Compound	Symmetry	Case	Functional	Remark	Gallium-69 hyperfine parameter along the principal axis of weakest coupling [MHz]	⁶⁹Ga principal hyperfine coupling constant (second largest in magnitude) [MHz]	⁶⁹Ga principal hyperfine coupling constant (largest in magnitude) [MHz]
hexagonal gallium nitride	-	defect pair of gallium-site boron and gallium-site lithium, charge -1, spin 1/2, about C1 symmetry, nucleus: Ga with 4 N at 1.93 to 2.01 Å, 2.01 Å from the atom with the most spin	HSE06	the isotropic part lacks core polarization	-92.5	-94.3	-96.9
β-gallium(III) oxide	C2/m	defect pair of oxygen-site nitrogen and an interstitial lithium atom, charge +1, spin 1/2, on the O site with 3 Ga at a mean 1.87 Å, about C1 symmetry, nucleus: Ga with 4 O at 1.82 to 1.88 Å, 3.41 Å from the atom with the most spin	HSE06	the isotropic part lacks core polarization	-5.58	-6.73	-6.73